{"formula": "calcium rhodium gallium germanide CaRh2GaGe", "sg": "I4mm, No. 107", "case": "neutral antisite rhodium on the germanium sublattice, 25-atom cell, from the pure elements", "xc": "MACE-MPA-0 (machine-learned potential)", "defect formation energy [eV]": 1.88}